## amorphous SiO₂ surface model (OH coverage = 4.1 nm⁻²), band of the O-H stretch of hydrogen-bonded OH bonded to Hf (one mode per cell) at the reacting site before the step O-H* + O-Hf(OH)3* → (O)2Hf(OH)2* + H2O (earlier: HfCl4 binds at O-H and loses Cl as HCl, then H2O replaces the grafted group's Cl with OH, releasing HCl (three times)), computational cell 1.5 nm² in area
r²SCAN+rVV10 results
remark: such values missed their lab check in r2SCAN+rVV10; one small patch, and a learned potential made the glass; rough for a hydrogen-bonded group
anharmonic wavenumber estimated from a Morse potential: 3582 cm⁻¹